Formula, Symmetry, System, Theory, Result
tetragonal In₂PAs, I4̄2d, -, GGA-PBEsol, lowest optical phonon at the zone centre (negative if imaginary) 54.97 cm⁻¹
monoclinic KAgSb₂S₄, C2, -, r²SCAN, shortest distance between two atoms 2.448 Å
In₃Ga₅Se₈, -, free-standing 2D crystal, GGA-PBE, electron affinity 4.07 eV
tetragonal CoPtNi, I4mm, "(110) surface, 5.6 Å film", r²SCAN, work function 5.09 eV